Relaxed structures from a DFT study of these cases:
- MoO2Cl2 adsorbed on a full inhibitor layer of phenylphosphonic acid (bound by PhPO3H2 + OH* → PC6H6O3* + H2O; 3.4 per nm²) on amorphous SiO2 with 4.1 OH per nm²
- the reaction [C6H5O3P]H* + MoO2Cl2 → [C6H5O3P]MoO2Cl* + HCl at a full inhibitor layer of phenylphosphonic acid (bound by PhPO3H2 + OH* → PC6H6O3* + H2O; 3.4 per nm²) on amorphous SiO2 with 4.1 OH per nm²
- the reaction O-H* + MoO2Cl2 → O-MoO2Cl* + HCl at a full inhibitor layer of phenylphosphonic acid (bound by PhPO3H2 + OH* → PC6H6O3* + H2O; 3.4 per nm²) on amorphous SiO2 with 4.1 OH per nm²
- MoO2Cl2 adsorbed on a full inhibitor layer of phenylphosphonic acid (bound by PhPO3H2 + OH* → PC6H6O3* + H2O; 3.4 per nm²), less one molecule per cell, on amorphous SiO2 with 4.1 OH per nm²
- the reaction [C6H5O3P]H* + MoO2Cl2 → [C6H5O3P]MoO2Cl* + HCl at a full inhibitor layer of phenylphosphonic acid (bound by PhPO3H2 + OH* → PC6H6O3* + H2O; 3.4 per nm²), less one molecule per cell, on amorphous SiO2 with 4.1 OH per nm²
- the reaction O-H* + MoO2Cl2 → O-MoO2Cl* + HCl at a full inhibitor layer of phenylphosphonic acid (bound by PhPO3H2 + OH* → PC6H6O3* + H2O; 3.4 per nm²), less one molecule per cell, on amorphous SiO2 with 4.1 OH per nm²

They can include metastable forms and reference structures, such as a clean host or a free molecule. Learned potentials proposed many of the starting structures, and made any amorphous part.

A slab (C24Cl2H32MoO70P4Si29), relaxed in r2SCAN+rVV10 with the first 34 atoms held:
162
Lattice="12.0481 0 0 -0.1842 12.0409 0 0 0 27.5" pbc="T T F"
H 6.495 8.504 6
H 1.397 2.37 6.221
H 5.891 4.253 6.189
H 11.44 11.547 6.235
O 0.269 11.591 6.618
O 0.771 2.226 6.933
O 8.161 3.645 7.092
H 10.633 4.226 7.212
Si 6.606 3.958 7.436
Si 6.571 8.685 7.449
Si 0.771 0.764 7.654
O 7.192 10.182 7.743
H 2.94 4.14 7.884
Si 9.444 3.98 8.027
O 5.941 2.668 8.148
O 7.549 7.546 8.092
O 5.076 8.57 8.086
O 2.237 0.405 8.21
O 6.488 5.182 8.481
O 9.145 0.083 8.704
O 11.695 0.874 8.784
O 9.067 5.368 8.81
O 3.884 10.753 8.875
O 9.703 2.679 8.951
Si 7.654 6.183 8.968
Si 7.948 10.878 9
Si 3.326 0.06 9.347
Si 10.2 1.178 9.301
Si 4.285 9.267 9.312
O 8.806 9.659 9.647
O 2.968 8.441 9.835
O 6.863 11.426 10.101
O 5.329 9.28 10.562
O 2.308 11.819 10.685
Si 3.005 4.295 9.328
O 3.003 5.888 9.481
O 4.471 1.163 9.66
Si 5.36 2.515 9.667
O 4.372 3.742 9.993
O 1.784 3.579 10.121
O 7.322 6.444 10.525
Si 2.847 7.028 10.584
O 6.512 2.621 10.819
O 10.332 1.104 10.904
Si 9.199 9.478 11.213
O 1.401 6.811 11.292
O 11.708 3.293 11.533
O 10.676 10.03 11.473
Si 1.276 3.319 11.639
O 4.132 7.037 11.591
O 9.031 7.96 11.726
Si 7.105 11.474 11.715
O 9.015 3.172 11.79
Si 10.438 2.374 11.916
Si 4.974 8.403 11.92
Si 7.585 2.428 12.022
Si 7.685 7.087 11.955
Si 1.991 0.298 12.124
O 7.937 0.856 12.071
O 8.172 10.346 12.093
O 1.94 1.932 12.196
O 0.311 11.822 12.346
O 6.422 7.965 12.494
O 1.702 4.578 12.595
Si 1.186 6.116 12.749
Si 11.415 10.605 12.788
O 5.873 11.286 12.754
O 3.989 9.279 12.85
O 7.991 5.959 13.061
H 4.159 3.17 13.194
O 0.239 9.346 13.298
O 2.742 11.647 13.252
O 10.748 1.827 13.394
O 11.732 6.083 13.378
O 7.055 2.769 13.521
H 5.544 5.152 13.635
O 1.941 7.179 13.731
Si 3.351 10.299 13.937
O 10.365 11.248 13.867
C 4.099 3.662 14.156
Si 1.143 8.485 14.334
Si 10.284 0.711 14.449
C 4.872 4.784 14.401
Si 5.923 11.309 14.402
Si 8.553 5.715 14.553
O 9.072 4.204 14.678
O 8.76 1.059 14.846
O 2.264 9.512 14.842
O 6.22 0.766 14.944
Si 7.366 1.899 14.873
Si 11.339 6.497 14.915
O 9.752 6.739 14.949
O 7.086 10.284 14.899
O 4.513 10.758 14.938
H 2.681 2.266 14.961
C 3.268 3.158 15.152
O 5.684 7.913 15.246
H 6.333 8.66 15.23
O 0.075 7.845 15.372
H 9.442 4.051 15.593
O 7.377 6.065 15.635
C 4.808 5.406 15.651
H 7.588 10.456 15.708
O 11.223 0.897 15.772
O 11.855 5.318 15.918
P 5.999 6.631 16.073
O 7.201 2.775 16.247
C 3.19 3.788 16.386
C 3.95 4.921 16.637
H 1.883 0.635 17.02
O 9.958 4.206 17.078
P 11.107 0.31 17.249
H 2.545 3.393 17.158
P 11.408 4.575 17.246
C 1.505 11.645 17.303
O 0.319 3.405 17.4
Cl 8.174 8.724 17.408
H 3.579 11.127 17.443
C 0.189 11.185 17.434
O 9.6 11.577 17.354
H 8.91 0.094 17.549
H 3.917 5.405 17.606
O 5.987 6.862 17.564
C 2.56 10.788 17.562
O 7.687 0.762 17.696
P 7.277 2.195 17.753
H 11.86 2.475 17.806
C -0.061 9.869 17.82
H 10.967 9.518 17.918
H 8.972 3.577 17.99
C 2.31 9.479 17.959
C 1.008 9.021 18.081
O 11.241 1.457 18.207
H 3.138 8.813 18.171
H 5.259 0.279 18.377
H 9.669 6.568 18.385
H 0.82 7.997 18.372
O 8.19 3.184 18.507
C 5.717 2.365 18.582
C 11.607 5.662 18.637
O 5.594 9.905 18.631
C 4.923 1.232 18.766
Mo 6.352 8.431 18.92
H 5.972 4.456 19.045
C 10.57 6.53 18.988
C 5.342 3.582 19.157
H 1.51 4.913 19.155
C 0.715 5.599 19.422
C 3.748 1.323 19.5
H 3.14 0.441 19.655
C 4.167 3.664 19.889
Cl 4.622 7.291 20.007
C 3.367 2.539 20.055
C 10.687 7.332 20.114
H 3.89 4.609 20.342
O 7.339 8.599 20.272
H 9.877 7.999 20.384
C 0.826 6.404 20.547
H 2.453 2.604 20.635
C 11.838 7.267 20.892
H 1.723 6.362 21.154
H -0.119 7.891 21.773

A slab (C24Cl2H32MoO70P4Si29), relaxed in r2SCAN+rVV10 with the first 34 atoms held:
162
Lattice="12.0481 0 0 -0.1842 12.0409 0 0 0 27.5" pbc="T T F"
H 6.495 8.504 6
H 1.397 2.37 6.221
H 5.891 4.253 6.189
H 11.44 11.547 6.235
O 0.269 11.591 6.618
O 0.771 2.226 6.933
O 8.161 3.645 7.092
H 10.633 4.226 7.212
Si 6.606 3.958 7.436
Si 6.571 8.685 7.449
Si 0.771 0.764 7.654
O 7.192 10.182 7.743
H 2.94 4.14 7.884
Si 9.444 3.98 8.027
O 5.941 2.668 8.148
O 7.549 7.546 8.092
O 5.076 8.57 8.086
O 2.237 0.405 8.21
O 6.488 5.182 8.481
O 9.145 0.083 8.704
O 11.695 0.874 8.784
O 9.067 5.368 8.81
O 3.884 10.753 8.875
O 9.703 2.679 8.951
Si 7.654 6.183 8.968
Si 7.948 10.878 9
Si 3.326 0.06 9.347
Si 10.2 1.178 9.301
Si 4.285 9.267 9.312
O 8.806 9.659 9.647
O 2.968 8.441 9.835
O 6.863 11.426 10.101
O 5.329 9.28 10.562
O 2.308 11.819 10.685
Si 2.995 4.297 9.328
O 2.968 5.888 9.493
O 4.468 1.167 9.661
Si 5.355 2.522 9.668
O 4.367 3.751 9.987
O 1.779 3.566 10.114
O 7.318 6.446 10.526
Si 2.833 7.033 10.594
O 6.499 2.638 10.829
O 10.324 1.102 10.903
Si 9.204 9.478 11.214
O 1.391 6.836 11.318
O 11.695 3.297 11.515
O 10.684 10.017 11.484
Si 1.263 3.32 11.63
O 4.128 7.033 11.588
O 9.019 7.964 11.728
Si 7.11 11.475 11.71
O 9.008 3.178 11.79
Si 10.43 2.378 11.908
Si 4.962 8.404 11.918
Si 7.578 2.437 12.028
Si 7.673 7.092 11.958
Si 1.992 0.297 12.125
O 7.92 0.864 12.064
O 8.19 10.362 12.094
O 1.923 1.932 12.192
O 0.318 11.805 12.345
O 6.408 7.968 12.503
O 1.676 4.585 12.582
O 5.877 11.26 12.737
Si 1.173 6.125 12.769
O 3.955 9.276 12.83
Si 11.424 10.591 12.799
O 7.981 5.967 13.069
H 4.299 3.112 13.153
O 0.235 9.327 13.318
O 2.747 11.654 13.256
O 10.749 1.833 13.384
O 11.725 6.092 13.418
O 7.069 2.773 13.536
H 5.741 5.029 13.686
O 1.939 7.173 13.76
Si 3.343 10.295 13.933
O 10.395 11.249 13.888
C 4.132 3.673 14.065
Si 10.289 0.716 14.44
C 4.94 4.758 14.361
Si 1.144 8.481 14.364
Si 5.927 11.296 14.381
Si 8.512 5.784 14.582
H 2.498 2.445 14.707
O 8.748 1.017 14.791
O 8.994 4.269 14.783
O 6.193 0.762 14.908
Si 7.367 1.869 14.869
C 3.118 3.303 14.94
Si 11.308 6.523 14.946
O 9.723 6.81 14.942
O 2.261 9.521 14.856
O 7.111 10.314 14.917
O 4.531 10.722 14.915
O 5.583 8.002 15.32
H 6.242 8.736 15.344
O 0.083 7.848 15.416
C 4.742 5.463 15.55
O 7.325 6.206 15.631
H 9.324 4.141 15.717
H 7.545 10.557 15.747
O 11.197 0.976 15.768
O 11.728 5.319 15.964
C 2.887 4.033 16.098
P 5.911 6.677 16.072
O 7.235 2.657 16.298
C 3.699 5.113 16.41
H 1.785 1.325 16.68
H 2.089 3.752 16.772
C 1.89 0.305 17.033
H 4.024 0.346 16.964
O 9.805 4.352 17.219
C 2.962 11.801 17.205
P 11.26 0.403 17.25
H 3.561 5.654 17.339
P 11.236 4.786 17.386
O 9.932 11.427 17.436
C 0.569 11.592 17.35
O 7.944 0.565 17.546
O 5.86 6.795 17.568
H 9.012 11.9 17.569
P 7.396 1.939 17.739
C 3.092 10.509 17.706
O 0.166 3.683 17.772
C 0.697 10.294 17.837
Cl 7.481 9.156 17.853
H 4.083 10.098 17.855
H 11.744 2.668 17.98
C 1.969 9.758 18.019
H 8.921 3.488 18.09
H 9.389 6.87 18.142
H 11.863 9.713 18.08
O 11.184 1.564 18.197
H 5.259 3.884 18.154
H 2.076 8.752 18.409
C 5.838 1.853 18.58
O 8.217 2.944 18.573
C 11.37 6.119 18.552
C 5.001 2.966 18.668
C 10.294 6.993 18.727
H 1.306 5.582 19.194
H 6.008 11.868 19.22
C 5.536 0.686 19.286
C 0.479 6.27 19.321
Mo 6.038 7.954 19.321
C 3.845 2.896 19.431
H 3.189 3.756 19.493
C 10.375 8.006 19.672
Cl 4.106 6.726 19.812
H 9.537 8.677 19.809
O 5.483 9.38 20.029
C 4.393 0.636 20.072
C 3.544 1.734 20.136
C 0.552 7.284 20.265
O 7.172 7.299 20.366
C 11.524 8.148 20.441
H 3.98 11.769 20.616
H 2.644 1.689 20.737
H 1.448 7.396 20.863
H 11.581 8.935 21.183

A slab (C24H32O68P4Si29), relaxed in r2SCAN+rVV10 with the first 34 atoms held:
157
Lattice="12.0481 0 0 -0.1842 12.0409 0 0 0 30" pbc="T T F"
H 6.495 8.504 6
H 1.397 2.37 6.221
H 5.891 4.253 6.189
H 11.44 11.547 6.236
O 0.269 11.591 6.618
O 0.771 2.226 6.933
O 8.161 3.645 7.092
H 10.633 4.226 7.212
Si 6.606 3.958 7.436
Si 6.571 8.685 7.449
Si 0.771 0.764 7.654
O 7.192 10.182 7.744
H 2.94 4.14 7.884
Si 9.444 3.98 8.027
O 5.941 2.668 8.148
O 7.549 7.546 8.092
O 5.076 8.57 8.086
O 2.237 0.405 8.21
O 6.488 5.182 8.481
O 9.145 0.083 8.704
O 11.695 0.874 8.784
O 9.067 5.368 8.81
O 3.884 10.753 8.875
O 9.703 2.679 8.951
Si 7.654 6.183 8.968
Si 7.948 10.878 9.001
Si 3.326 0.06 9.346
Si 10.2 1.178 9.301
Si 4.285 9.267 9.312
O 8.806 9.659 9.647
O 2.968 8.441 9.835
O 6.863 11.426 10.101
O 5.329 9.28 10.562
O 2.308 11.819 10.685
Si 3.005 4.299 9.336
O 2.985 5.894 9.488
O 4.472 1.166 9.662
Si 5.364 2.519 9.669
O 4.381 3.751 9.986
O 1.799 3.595 10.164
O 7.336 6.441 10.526
Si 2.843 7.03 10.598
O 6.534 2.63 10.806
O 10.353 1.107 10.904
Si 9.193 9.471 11.212
O 1.416 6.807 11.344
O 10.685 10.008 11.428
O 11.742 3.282 11.593
O 4.136 7.036 11.592
Si 1.312 3.321 11.688
Si 7.108 11.505 11.698
O 9.054 3.172 11.801
O 9.024 7.965 11.75
Si 10.467 2.358 11.942
Si 4.986 8.396 11.919
O 7.966 0.872 12.05
Si 7.61 2.448 12.01
Si 7.687 7.063 11.969
Si 2.013 0.3 12.134
O 8.167 10.36 12.101
O 1.979 1.929 12.22
O 0.32 11.834 12.343
O 6.436 7.969 12.479
O 1.729 4.577 12.661
Si 11.441 10.587 12.728
O 5.847 11.368 12.701
Si 1.197 6.113 12.805
O 4.011 9.268 12.865
O 7.993 5.925 13.06
O 0.313 9.355 13.219
O 2.762 11.631 13.253
O 10.768 1.775 13.416
O 11.744 6.085 13.445
O 7.088 2.784 13.514
O 1.945 7.18 13.794
O 10.326 11.175 13.779
Si 3.378 10.294 13.947
Si 1.153 8.52 14.33
H 7.953 10.338 14.333
Si 5.928 11.355 14.347
Si 10.283 0.623 14.425
Si 8.539 5.694 14.565
O 9.196 4.228 14.675
O 8.757 0.984 14.789
Si 7.404 1.885 14.842
O 7.128 10.366 14.834
O 6.213 0.798 14.932
Si 11.283 6.595 14.936
O 9.69 6.81 14.913
O 2.279 9.531 14.86
O 4.566 10.745 14.928
H 6.477 8.854 15.112
O 6.033 7.979 15.229
O 0.012 7.968 15.339
H 4.073 6.28 15.544
H 9.55 4.054 15.585
O 7.332 5.898 15.644
O 11.166 0.568 15.77
O 11.766 5.526 16.069
O 7.304 2.765 16.203
P 6.7 7.159 16.397
C 4.131 6.19 16.623
O 0.874 2.066 16.748
H 2.102 5.541 16.835
H 2.836 0.537 16.942
P -0.003 0.884 17.031
O 10.065 4.108 17.163
O 7.653 7.918 17.216
C 3.02 5.79 17.348
C 5.315 6.505 17.292
C 2.224 11.647 17.29
H 0.669 3.15 17.411
H 9.724 7.326 17.411
C 0.835 11.514 17.379
P 11.319 4.884 17.454
H 4.879 3.528 17.578
H 4.12 10.705 17.608
P 7.559 2.379 17.736
C 3.045 10.595 17.673
C 0.277 10.312 17.827
O 8.587 1.311 17.853
H 11.249 10.204 17.901
H 10.058 1.214 18.032
O 0.461 4.083 17.968
H 8.771 4.066 18.046
C 2.489 9.407 18.127
O 11.061 1.044 18.207
C 1.106 9.262 18.193
C 4.859 2.681 18.255
O 7.888 3.745 18.406
C 10.208 7.228 18.374
H 3.132 8.585 18.421
C 6.006 1.91 18.456
H 0.674 8.33 18.536
C 3.088 5.711 18.736
C 11.057 6.161 18.663
C 5.387 6.414 18.681
H 2.799 2.952 18.769
C 3.693 2.366 18.937
H 9.239 8.979 19.11
H 6.313 6.669 19.181
C 5.979 0.825 19.335
H 2.214 5.4 19.291
C 9.925 8.175 19.348
C 4.269 6.015 19.401
H 6.875 0.233 19.476
C 3.671 1.294 19.823
C 11.614 6.041 19.941
C 4.81 0.524 20.02
H 0.193 5.191 20.176
H 2.754 1.048 20.346
H 4.32 5.941 20.481
C 10.504 8.072 20.606
H 4.6 11.72 20.699
C 11.345 7.004 20.903
H 10.293 8.819 21.362
H 11.783 6.914 21.889

A slab (C24Cl2H32MoO70P4Si29), relaxed in r2SCAN+rVV10 with the first 34 atoms held:
162
Lattice="12.0481 0 0 -0.1842 12.0409 0 0 0 27.5" pbc="T T F"
H 6.495 8.504 6
H 1.397 2.37 6.221
H 5.891 4.253 6.189
H 11.44 11.547 6.235
O 0.269 11.591 6.618
O 0.771 2.226 6.933
O 8.161 3.645 7.092
H 10.633 4.226 7.212
Si 6.606 3.958 7.436
Si 6.571 8.685 7.449
Si 0.771 0.764 7.654
O 7.192 10.182 7.743
H 2.94 4.14 7.884
Si 9.444 3.98 8.027
O 5.941 2.668 8.148
O 7.549 7.546 8.092
O 5.076 8.57 8.086
O 2.237 0.405 8.21
O 6.488 5.182 8.481
O 9.145 0.083 8.704
O 11.695 0.874 8.784
O 9.067 5.368 8.81
O 3.884 10.753 8.875
O 9.703 2.679 8.951
Si 7.654 6.183 8.968
Si 7.948 10.878 9
Si 3.326 0.06 9.347
Si 10.2 1.178 9.301
Si 4.285 9.267 9.312
O 8.806 9.659 9.647
O 2.968 8.441 9.835
O 6.863 11.426 10.101
O 5.329 9.28 10.562
O 2.308 11.819 10.685
Si 3.003 4.308 9.335
O 3.02 5.903 9.489
O 4.476 1.161 9.66
Si 5.362 2.516 9.671
O 4.367 3.739 9.987
O 1.775 3.647 10.161
O 7.308 6.459 10.526
Si 2.846 7.034 10.597
O 6.519 2.642 10.821
O 10.325 1.091 10.902
Si 9.209 9.459 11.199
O 1.413 6.82 11.324
O 10.721 9.946 11.368
O 11.714 3.278 11.574
O 4.12 7.063 11.615
Si 1.281 3.351 11.68
Si 7.118 11.465 11.716
O 9.043 3.155 11.78
O 9.003 7.957 11.755
Si 10.454 2.342 11.938
Si 4.949 8.437 11.929
Si 7.6 2.439 12.02
Si 7.674 7.059 11.971
Si 1.968 0.34 12.098
O 7.913 0.86 12.07
O 8.227 10.369 12.087
O 1.971 1.966 12.193
O 0.256 11.908 12.213
O 6.388 7.934 12.543
Si 11.484 10.598 12.625
O 1.666 4.603 12.67
Si 1.155 6.146 12.784
O 5.909 11.207 12.755
O 3.98 9.295 12.892
O 7.979 5.913 13.061
O 0.472 9.436 13.057
O 2.645 11.645 13.242
O 11.672 6.179 13.349
O 10.772 1.742 13.4
O 7.157 2.795 13.545
O 10.391 11.117 13.729
O 1.886 7.195 13.807
Si 3.309 10.348 13.952
H 5.868 7.387 14.138
Si 1.136 8.585 14.264
Si 10.325 0.558 14.392
Si 5.92 11.274 14.412
O 9.394 4.156 14.532
Si 8.618 5.561 14.509
O 8.809 0.904 14.792
Si 7.464 1.817 14.83
O 6.256 0.771 14.85
O 9.661 6.743 14.943
Si 11.263 6.694 14.853
O 5.452 7.021 14.947
O 2.248 9.552 14.891
O 4.441 10.896 14.915
O 6.944 10.231 15.085
O 11.909 8.153 15.17
H 9.839 4.003 15.407
H 9.517 9.892 15.442
O 7.388 5.547 15.601
O 11.242 0.459 15.718
O -0.085 5.742 15.966
P 6.482 6.736 16.094
O 7.419 2.699 16.192
O 0.934 2.124 16.278
H 3.618 6.435 16.405
O 7.399 7.885 16.398
H 2.91 0.764 16.744
Cl 9.494 10.012 16.728
P 0.098 1.02 16.871
H 0.966 3.161 16.937
O 10.408 4.115 16.971
Mo 6.667 9.86 17.025
O 5.121 9.208 17.081
H 5.046 3.344 17.188
P 11.66 4.896 17.27
C 2.358 11.979 17.338
C 4.093 6.268 17.364
O 6.433 11.496 17.393
C 5.487 6.252 17.465
C 0.983 11.795 17.491
O 0.88 4.115 17.563
P 7.767 2.46 17.729
H 10.102 7.374 17.693
H 9.139 4.071 17.84
O 8.775 1.381 17.908
H 10.182 1.446 17.942
H 4.305 11.335 17.902
O 11.229 1.41 18.037
C 3.246 11.138 17.985
C 5.048 2.767 18.105
O 8.235 3.859 18.236
C 0.507 10.74 18.278
H 2.249 6.146 18.434
H 11.493 10.621 18.444
H 2.958 3.068 18.469
C 3.327 6.118 18.508
C 6.227 2.182 18.565
C 10.642 7.122 18.601
C 11.461 5.993 18.66
C 6.104 6.078 18.706
C 2.773 10.072 18.736
C 3.873 2.611 18.828
H 7.183 6.09 18.787
C 1.404 9.865 18.872
Cl 7.43 9.258 19.158
H 3.475 9.398 19.215
H 1.034 9.035 19.462
C 6.226 1.426 19.738
C 3.94 5.936 19.741
C 10.516 7.939 19.716
H 9.891 8.82 19.664
C 5.326 5.904 19.84
H 0.699 4.793 19.892
C 0.072 5.675 19.853
C 3.874 1.868 20.001
H 7.139 0.945 20.066
C 5.047 1.271 20.453
H 2.951 1.731 20.553
H 3.332 5.82 20.632
H 5.804 5.759 20.801
C 11.176 7.623 20.897
C -0.076 6.486 20.968
H 5.04 0.671 21.355
H 11.07 8.267 21.761
H 0.433 6.232 21.89

A slab (C24ClH31MoO70P4Si29), relaxed in r2SCAN+rVV10 with the first 34 atoms held:
160
Lattice="12.0481 0 0 -0.1842 12.0409 0 0 0 27.5" pbc="T T F"
H 6.495 8.504 6
H 1.397 2.37 6.221
H 5.891 4.253 6.189
H 11.44 11.547 6.235
O 0.269 11.591 6.618
O 0.771 2.226 6.933
O 8.161 3.645 7.092
H 10.633 4.226 7.212
Si 6.606 3.958 7.436
Si 6.571 8.685 7.449
Si 0.771 0.764 7.654
O 7.192 10.182 7.743
H 2.94 4.14 7.884
Si 9.444 3.98 8.027
O 5.941 2.668 8.148
O 7.549 7.546 8.092
O 5.076 8.57 8.086
O 2.237 0.405 8.21
O 6.488 5.182 8.481
O 9.145 0.083 8.704
O 11.695 0.874 8.784
O 9.067 5.368 8.81
O 3.884 10.753 8.875
O 9.703 2.679 8.951
Si 7.654 6.183 8.968
Si 7.948 10.878 9
Si 3.326 0.06 9.347
Si 10.2 1.178 9.301
Si 4.285 9.267 9.312
O 8.806 9.659 9.647
O 2.968 8.441 9.835
O 6.863 11.426 10.101
O 5.329 9.28 10.562
O 2.308 11.819 10.685
Si 2.997 4.303 9.335
O 3.022 5.899 9.477
O 4.478 1.159 9.661
Si 5.361 2.517 9.669
O 4.36 3.734 9.989
O 1.769 3.644 10.168
O 7.309 6.468 10.522
Si 2.855 7.028 10.587
O 6.526 2.652 10.806
O 10.33 1.085 10.905
Si 9.223 9.471 11.198
O 1.425 6.808 11.315
O 10.732 9.971 11.363
O 11.729 3.247 11.619
O 4.137 7.05 11.598
Si 1.296 3.338 11.693
O 9.019 7.965 11.744
Si 7.119 11.464 11.716
O 9.05 3.148 11.785
Si 4.959 8.424 11.921
Si 10.453 2.323 11.96
Si 7.597 2.448 12.011
Si 7.687 7.072 11.962
Si 1.996 0.332 12.113
O 7.896 0.866 12.066
O 8.233 10.374 12.084
O 2.004 1.96 12.202
O 0.285 11.906 12.264
O 6.407 7.956 12.536
Si 11.481 10.602 12.642
O 1.687 4.596 12.673
Si 1.173 6.14 12.777
O 5.917 11.192 12.766
O 3.989 9.276 12.887
O 7.992 5.927 13.047
O 0.453 9.424 13.073
O 2.705 11.642 13.241
O 11.691 6.173 13.338
O 10.724 1.725 13.435
O 7.126 2.814 13.523
O 10.374 11.117 13.723
O 1.907 7.192 13.794
Si 3.332 10.326 13.952
H 6.006 7.738 14.244
Si 1.145 8.574 14.264
Si 10.245 0.525 14.4
Si 5.909 11.306 14.414
Si 8.604 5.611 14.512
O 9.296 4.169 14.566
O 6.166 0.819 14.807
O 8.719 0.881 14.769
Si 7.404 1.839 14.814
Si 11.29 6.678 14.848
O 9.694 6.745 14.934
O 2.258 9.545 14.881
O 4.474 10.814 14.947
O 5.596 7.474 15.094
O 6.991 10.331 15.124
O -0.097 8.12 15.197
H 9.798 3.998 15.408
O 7.375 5.758 15.595
O 11.063 0.419 15.795
O -0.065 5.696 15.938
O 7.377 2.719 16.176
P 6.641 7.025 16.177
O 0.929 1.968 16.251
H 3.794 6.52 16.391
O 7.65 8.078 16.512
H 0.985 2.996 16.84
P 0.065 0.884 16.852
O 10.48 3.976 16.89
Mo 7.027 10.196 17.062
H 2.857 0.778 17.192
H 5.045 3.426 17.212
P 11.716 4.78 17.2
C 0.926 11.567 17.296
O 6.577 11.808 17.294
O 0.952 4.018 17.449
C 4.246 6.37 17.363
C 5.626 6.501 17.527
H 11.43 10.07 17.467
C 2.285 11.846 17.464
C 0.43 10.3 17.613
P 7.793 2.593 17.709
H 9.171 4.166 17.737
H 9.813 6.96 17.771
O 8.833 1.563 17.946
O 5.776 9.395 17.857
H 10.302 1.467 18.017
C 3.134 10.879 17.978
O 11.319 1.295 18.106
C 5.074 2.862 18.137
O 8.241 4.041 18.098
C 1.291 9.33 18.105
H 4.182 11.108 18.116
Cl 8.977 10.234 18.244
H 2.385 5.971 18.333
H 0.906 8.344 18.342
C 2.638 9.624 18.303
H 2.972 3.067 18.5
C 3.454 6.075 18.463
C 6.279 2.334 18.599
C 11.439 5.808 18.632
C 10.41 6.755 18.656
H 3.311 8.869 18.692
C 6.208 6.325 18.784
C 3.908 2.658 18.863
H 7.279 6.43 18.907
C 4.031 5.907 19.714
C 6.315 1.603 19.787
H 0.914 4.81 19.767
C 0.138 5.565 19.788
C 10.14 7.446 19.83
H 9.341 8.173 19.849
C 5.408 6.021 19.874
C 3.944 1.928 20.046
H 7.253 1.174 20.121
C 5.147 1.402 20.508
H 3.029 1.754 20.599
H 3.406 5.677 20.57
H 5.86 5.875 20.847
C 11.922 6.275 20.951
C 10.896 7.211 20.973
H 5.171 0.822 21.423
H 0.46 6.086 21.843
H 10.682 7.759 21.882
